Simulation summary

According to PET-OMat-S (machine-learned potential), a neutral Au-on-Zn antisite defect (site 4 of 7) in Zn13Au3 (space group No. 38) (Au-rich limit, 32-atom supercell) has a formation energy E_f of -0.60 eV.